Computed values

Q: What does r2SCAN meta-GGA give for K₃RbCu₂Sb₂ (space group Pm, no. 6)?
A: The atomic volume is 33.4 Å³/atom.

Task: estimate the DFT-LDA result for RbKZn₂As₂ (space group P3̄m1, no. 164).
Answer: atomic volume 25.7 Å³/atom